Simulation summary

- RbGaF3 [P-1]: hybrid DFT (HSE06) computed min. direct gap 6.585 eV
- monoclinic SnPbGe10S2Se10 [Cm]: PET-OMAD-S (machine-learned potential) Voigt–Reuss–Hill shear modulus 24.99 GPa, Hill Young's modulus EH 63.43 GPa, highest Γ-point phonon frequency of the simulation cell 228.3 cm-1, excess enthalpy over a mechanical mixture of Pm SnGe5SSe5 and Pm PbGe5SSe5 0.432 meV/atom, isotropic Poisson ratio (VRH) 0.269, longitudinal wave speed cL in a polycrystal 3.679 km s⁻¹
- rhombohedral LiSc2NbO6 [R3], Mo_Nb, 1 in every 4 substituted: DFT (PBEsol) (remark: doubtful: differences from other cells or methods may come from unequal k-meshes, smearings or other settings) largest on-site spin moment 0.462 μB
- hexagonal Nb2CoAl3 [P6_3/mmc]: SevenNet-l3i5 (machine-learned potential) Voigt–Reuss–Hill shear modulus 78.01 GPa, Hill Young's modulus EH 201.1 GPa, elastic stiffness coefficient c11 253.8 GPa, elastic stiffness coefficient c12 108.2 GPa, elastic stiffness coefficient c13 99.49 GPa, elastic stiffness coefficient c33 312.2 GPa
- tetragonal VPd14Ga [P4/mmm], neutral Vac_Pd (site 5 of 5), 32-atom simulation cell, with respect to the elemental phases: PET-OMAD-S (machine-learned potential) defect formation energy 1.48 eV
- (110)-oriented triclinic zinc metatitanate surface [P-1], film 11.7 angstroms in thickness: TM conduction band minimum below the vacuum level 2.99 eV
- (001)-oriented monoclinic Zn2SiF8 surface [C2/m], film 8.5 angstroms in thickness: r²SCAN+D3(BJ) surface energy γ 0.34 J/m2
- (001)-oriented monoclinic HfNb2Mo8 surface [C2/m], film 6.9 angstroms in thickness: hybrid DFT (HSE06) vacuum work function 3.65 eV